Crystal, Symmetry, System, Functional, Remark, Result
Sc3NiAl3Si2, P-62m, "(10-10) surface, 5.7 Å film", vdW-DF2, -, density of states within about 0.2 eV of the Fermi level 0.437 states/eV per atom
RhNi3, Pmmn, -, HSE06, -, density of states within about 0.2 eV of the Fermi level 0.379 states/eV per atom; spin polarisation near the Fermi level -41.11 %; largest spin moment on one atom 1.091 μB
VCuAl, -, "(001) film, about 8 Å thick, with Mn for the outermost Cu", PBEsol, -, density of states within about 0.2 eV of the Fermi level 0.815 states/eV per atom; spin polarisation near the Fermi level -12.58 %; largest spin moment on one atom 3.766 μB
Cu₅Pd₄(110) surface, "I4/mmm, #139", 5.7 Å thin film, PBEsol, doubtful, density of states within about 0.2 eV of the Fermi level 0.627 states/eV per atom